First-principles data

DD-r2SCAN run on diamond-cubic germanium in Fd-3m, C_i center, spin state with total moment 1 μB for defect charge +1 and 0 μB for defect charge 0 (remark: the spin is unsure) finished: offset ΔQ of the potential energy curve minima for charge states +1 and 0 = 2.38 amu^½ Å, largest single-atom relaxation between charge states +1 and 0 = 0.37 Å
PW6B95-D3(BJ)//ωB97X-D3(BJ) run on vapor-phase conversion of SiHCl3 and BH3 into SiH2Cl2 and BH2Cl by exchange of ligands (remark: not checked against measurements) finished: 298 K activation enthalpy for the singlet channel measured from the separated-reactant asymptote = 35.2 kJ/mol
ωB97M-V//PBE0-D3(BJ) run on gas-phase reaction ZnH(OEt) → Zn + EtOH (remark: not checked against measurements) finished: one-step enthalpic barrier at 298 K = 269.7 kJ/mol, single-step barrier height in Gibbs free energy at 298 K and 1 bar = 267 kJ/mol, single-step barrier height in Gibbs free energy at 500 K and 1 bar = 266 kJ/mol, single-step barrier height in Gibbs free energy at 700 K and 1 bar = 265 kJ/mol
harmonic transition-state theory on RPBE//rev-vdW-DF2 run on SiCl transfer from adsorbed cyclo[CH(SiCl)CHCHCHCH] to the Si-terminated (10-11) surface of hexagonal MoSi2 to leave adsorbed Cp finished: log10 of the forward rate coefficient in s⁻¹ at 200 °C = 5.1, log10 of the forward rate coefficient in s⁻¹ at 300 °C = 6.6, log10 of the forward rate coefficient in s⁻¹ at 400 °C = 7.6, lg(k_rev/s⁻¹) at 300 °C, site-normalised, unit coverages = 6.5
HSE run on Sr and Hf co-doped wurtzite GaN (4.17% and 4.17% of cation sites, respectively), cell and ions relaxed to zero stress, single Ga44Sr2Hf2N48 SQS cell (remark: not checked against measurements) finished: longitudinal acoustic velocity along c (open circuit) = 7.45 km s⁻¹
rev-vdW-DF2 run on H scission step SiHOC(CH3)(CHC(CH3)(O))* → SiOC(CH3)(CHC(CH3)(O))* + H* on the (10-15) facet of Ru (remark: this method missed its lab check; a bond is so stretched that an adsorbate may be little more than its pieces) finished: forward barrier E_a,fwd, referenced to the adsorbed reactant = 0.17 eV
ωB97X-D3(BJ) run on gaseous ZnMe(SiCl3), name: methyl(trichlorosilyl)zinc finished: net atomic charge of zinc in the Hirshfeld scheme = 0.45 e, Hirshfeld partial charge on the methyl (Me) ligand = -0.22 e, Hirshfeld charge on the trichlorosilyl ligand = -0.23 e
CCSD(T)//ωB97X-D3(BJ) run on gas-phase dissociation SiEtCl3 → SiCl3 + C2H5 (remark: not checked against measurements) finished: BDE(0 K) = 3.91 eV
LAK with a full core hole on r2SCAN geometries run on amorphous 2:1:1 indium-gallium-zinc oxide, mean spectrum of 8 random O atoms, defect-free, melt-quenched sample 1, broadened by 1 eV, energy scale aligned to the experimental peak of ZnO (remark: not checked against measurements; a learned potential made the glass) finished: O K-edge absorption cross section at the 1st of 2 peaks = 0.88 Mb, maximum cross-section σ_max of O K-edge absorption peak 2 of 2 = 0.73 Mb
DD-RSH-CAM run on wurtzite GaN in P63mc, P on N's site (remark: this charge state isn't settled) finished: closest phosphorus–nitrogen distance, charge state +3 = 1.75 Å, displacement of P from the lattice site in charge state +3 = 0.59 Å, closest phosphorus–nitrogen distance, charge state +2 = 1.85 Å, displacement of P from the lattice site in charge state +2 = 0.50 Å, closest phosphorus–gallium distance, charge state +1 = 2.22 Å, displacement of P from the lattice site in charge state +1 = 0.08 Å
RPA@PBEsol//r2SCAN+rVV10 run on H2O adsorbed on monolayer MoS2 (freestanding), molecular adsorption, coverage 0.72 nm⁻² (remark: not checked against measurements) finished: adsorbate binding energy E_b (more negative = stronger binding) = -0.07 eV
a collision-limit estimate on PBE0-D3(BJ) run on gas-phase reaction WOF4 → WF4 + O (remark: not checked against measurements) finished: log10(k∞,max/s⁻¹) at 200 °C = -58.0, log10(k∞,max/s⁻¹) at 300 °C = -44.8, log10(k∞,max/s⁻¹) at 400 °C = -35.5
PBE0-D3(BJ)//ωB97X-D3(BJ) run on gaseous TiCl3(StBu), name: (tert-butanethiolato)trichlorotitanium (remark: not checked against measurements) finished: vertical ionization potential = 9.25 eV, vertical EA = 2.19 eV, adiabatic electron affinity EA_ad = 2.62 eV, anion vertical detachment energy = 2.94 eV
r2SCAN-D4//ωB97X-D3(BJ) run on gas-phase dissociative electron attachment e⁻ + Htriaz → (CH3)2CHNHNNC(CH3)2 + H⁻, parent molecule: 1,3-diisopropyltriazene (remark: not checked against measurements) finished: 0 K thermochemical threshold energy = 2.34 eV
LDA on r2SCAN+rVV10 geometries run on BaTiO3(001) thin-film capacitor (polar tetragonal P4mm phase) with TiN(001) electrodes at zero bias (short circuit), 17 cation planes thick, ending in BaO, rock-salt TiN strained to fit the film, abrupt single-domain model (remark: the same calculation in r2SCAN+rVV10 missed its lab check; the electrode is strained by up to 6.1%; carriers spilled into the film in r2SCAN+rVV10, so barriers and fields reflect a pinned band edge, not the interface; includes any change in the interface's bonding) finished: change in electron Schottky barrier height on polarization reversal (P away from minus toward the electrode) = -0.48 eV
ωB97M-V//PBE0-D3(BJ) run on gas-phase reaction GeH3(NEtMe) → GeH2 + HNEtMe (remark: not checked against measurements) finished: enthalpy of reaction at 298 K = 137.7 kJ/mol, reaction free energy at 298 K and 1 bar = 91 kJ/mol, reaction free energy at 500 K and 1 bar = 58 kJ/mol, reaction free energy at 700 K and 1 bar = 27 kJ/mol
r2SCAN+rVV10 run on SiOCH modeled as methylated amorphous SiO2 with 2.8 Si-CH3 and 1.4 OH groups per nm², following O-H* + MoOCl4 → O-MoOCl3* + HCl, reaction MoOCl3* + H2 → MoHOCl2* + HCl, lateral cell area: 1.45 nm² (remark: not checked against measurements; one patch of a glass that a learned potential made; the reference surface relaxed to a lower form; the slab may have a lower form) finished: ΔE‡ (from the adsorbed state) = 1.18 eV, E_TS − E(separated reactants) = 1.11 eV, ΔE_rxn (separated reactants → adsorbed products) = 0.62 eV, reaction energy including product desorption, relative to the separated reactants = 0.85 eV, desorption energy E_des of the gas-phase product = 0.23 eV
r²SCAN run on Co_i in amorphous Si3N4, q = +1, ensemble mean over amorphous models, lowest-energy site in each (remark: this method missed its lab check; a learned potential made the glass; the guest binds to a flaw of the glass in some cells) finished: shortest interatomic distance from Co = 1.96 Å
ωB97M-V with measured sublimation enthalpies run on reaction MoO2(acac)2(g) + 4/3 O3(g) → Mo(s) + 10 CO(g) + 7 H2(g), acac: acetylacetonate (remark: this method missed its lab check) finished: reaction enthalpy at 298 K = -1.32 eV
r2SCAN+rVV10 run on wurtzite Al0.75Sc0.25N with La on 8.33% of the cation sites, (0001) film at +2% biaxial strain, one quasi-random Al32Sc12La4N48 cell finished: mean Al charge state from Bader partitioning, positive for electron loss = 2.48 e, mean La charge state from Bader partitioning, positive for electron loss = 1.81 e, mean Sc charge state from Bader partitioning, positive for electron loss = 1.89 e, mean N charge state from Bader partitioning, positive for electron loss = -2.28 e
LAK on r2SCAN geometries run on a-InGaZnO4 model prepared by cooling at 3 K/ps, O atom (bonded to 2 In and 1 Ga at 1.81 to 2.20 Å), quenched sample no. 4, free of defects (remark: such values missed their lab check; a learned potential made the glass) finished: ¹⁷O NMR quadrupolar coupling parameter C_Q = 3.46 MHz
r2SCAN on rescaled PBEsol geometries run on Pt (platinum) in Fm-3m, self-supporting film (orientation (111), thickness 0.23 nm), 1 monolayer, 300 K, transport along [1-21] (remark: not checked against measurements) finished: width-normalised Sharvin conductance G_Sh/W = 7.57 G₀/nm, area-specific ballistic conductance G_bal/A = 2.58 ×10¹⁵ S/m², ballistic conductance per area normalized to the bulk value = 1.25, σ/σ_bulk (same constant τ) = 1.93
r2SCAN+rVV10 run on silicon (001)-2x1 passivated with chlorine except at the sites involved, reaction CH3* + H* → CH4(g) (recombinative desorption) at the two atoms of one dimer (Ge-CH3 and Ge-H), periodic cell with a 2.36 nm² cross section (remark: not checked against measurements) finished: reaction energy ΔE with the products at infinite separation = 1.28 eV, reaction energy (to the adsorbed products, before desorption) = 1.05 eV, desorption energy of the gaseous byproduct = 0.23 eV
PBEsol on r2SCAN+rVV10 geometries run on unsupported 6-cation-layer (001) slab cleaved from ferroelectric o-ZrO2 (Pca21), polar axis [001], substitutions of 2 Cl for one O, 1 per side per 27 Å², surfaces named by the polarization before relaxation (remark: not checked against measurements) finished: energy of the uncleaved crystal above the bulk monoclinic phase (space group P21/c) = 52.3 meV per cation